Simulation summary

## InHf4GeN2 in P-6m2
r2SCAN results
elastic constant (C11): 270 GPa
elastic constant (C12): 90.1 GPa
elastic constant (C13): 130 GPa
elastic constant (C33): 258 GPa
elastic constant (C44): 112 GPa

## BSe in Fmm2
r2SCAN+rVV10 results
remark: elastically unstable
elastic constant (C44): -5.1 GPa
elastic constant (C55): 112 GPa
elastic constant (C66): 15.4 GPa

## Sn2AlCa2 in C2/m
r2SCAN results
elastic constant (C11): 63.2 GPa
elastic constant (C12): 37.6 GPa
elastic constant (C13): 20.7 GPa
elastic constant (C22): 69.8 GPa
elastic constant (C23): 32.6 GPa
elastic constant (C33): 87.6 GPa

## La4Sb2AsS in P2/m
r2SCAN+rVV10 results
elastic constant (C11): 114 GPa
elastic constant (C12): 35.7 GPa
elastic constant (C13): 50.0 GPa
elastic constant (C22): 114 GPa
elastic constant (C23): 49.8 GPa
elastic constant (C33): 99.4 GPa

## Co6Y12Te in Im-3
r2SCAN results
elastic constant (C11): 85.0 GPa
elastic constant (C12): 35.8 GPa
elastic constant (C44): 28.2 GPa

## Mo6SbS8 in R-3
r2SCAN results
elastic constant (C15): 6.6 GPa

## AgPd2RhMg4 in R-3m
r2SCAN results
remark: elastically unstable
elastic constant (C11): 161 GPa
elastic constant (C12): 80.5 GPa
elastic constant (C13): 57.5 GPa
elastic constant (C33): 179 GPa
elastic constant (C44): 15.0 GPa
elastic constant (C14): -31.0 GPa

## Sc3Rh2Pd in P4/mmm
r2SCAN results
elastic constant (C11): 216 GPa
elastic constant (C12): 88.2 GPa
elastic constant (C13): 114 GPa
elastic constant (C33): 188 GPa
elastic constant (C44): 54.0 GPa
elastic constant (C66): 47.1 GPa

## AuCoCa2N in P4/mmm
r2SCAN results
elastic constant (C11): 142 GPa
elastic constant (C12): 31.5 GPa
elastic constant (C13): 39.7 GPa
elastic constant (C33): 274 GPa
elastic constant (C44): 35.3 GPa
elastic constant (C66): 28.2 GPa

## CaCu4Ga in Cmmm
r2SCAN results
elastic constant (C11): 145 GPa
elastic constant (C12): 59.2 GPa
elastic constant (C13): 75.2 GPa
elastic constant (C22): 156 GPa
elastic constant (C23): 75.9 GPa
elastic constant (C33): 184 GPa

## Tb3Si2O6Cl5 in C2/m
r2SCAN results
elastic constant (C46): 1.1 GPa

## BaLiAs in P-6m2
r2SCAN+rVV10 results
elastic constant (C11): 80.5 GPa
elastic constant (C12): 21.7 GPa
elastic constant (C13): 13.5 GPa
elastic constant (C33): 85.2 GPa
elastic constant (C44): 19.1 GPa

## FrOCN in Ima2
r2SCAN results
elastic constant (C44): 7.8 GPa
elastic constant (C55): 5.1 GPa
elastic constant (C66): 6.5 GPa

## Ag3SbSe2S2 in C2
r2SCAN+rVV10 results
elastic constant (C44): 14.3 GPa
elastic constant (C55): 10.1 GPa
elastic constant (C66): 20.1 GPa
elastic constant (C15): -9.0 GPa
elastic constant (C25): -1.8 GPa
elastic constant (C35): 1.8 GPa

## Hf3CN2 in Immm
r2SCAN results
elastic constant (C44): 170 GPa
elastic constant (C55): 217 GPa
elastic constant (C66): 173 GPa

## In2BaSe2S2 in Cccm
r2SCAN+rVV10 results
elastic constant (C44): 16.5 GPa
elastic constant (C55): 15.3 GPa
elastic constant (C66): 18.5 GPa